{"compound": "InSeBr", "space_group": "P63mc", "method": "GW (G₀W₀@LDA)", "calculated band gap [eV]": 2.45}
{"compound": "tetragonal Ti₂FeRuCo₂Al₂", "space_group": "P4̄m2", "method": "r2SCAN", "B0 [GPa]": 211}
{"compound": "La2Zn5Sn3", "space_group": "P-4m2", "method": "PET-OMat-S (machine-learned potential)", "mean atomic volume [Å³/atom]": 23.4}
{"compound": "rhombohedral MnAl₂SnO₆", "space_group": "R3", "method": "HISS", "largest local magnetic moment (spin contribution) [μB]": 4.386}